DFT results

At the r2SCAN meta-GGA level, Sr5Zn2Ga (#140) shows a bulk modulus of 24 GPa.

At the r2SCAN meta-GGA level, Ca4Al5Si6 (#36) shows a bulk modulus of 62 GPa.